tetragonal dititanium nitride (P4₂/mnm, No. 136), I bound to the N vacancy, I adjacent to 8 Ti and 3 N, with off-site displacement of host Ti | DFT (r2SCAN) | nearest I–Ti separation: 2.41 Å | nearest I–N separation: 2.76 Å | d(I–V_Ti) with the vacancy at the nearest ideal Ti site: 1.71 Å | d(I–nearest vacant N site): 2.2 Å